Computed values

Task: estimate the PET-MAD-S 1.6 (machine-learned potential) result for Cs2NaCdF6 (Fm-3m) (remark: without LO-TO splitting).
Answer: top optical phonon 410 cm⁻¹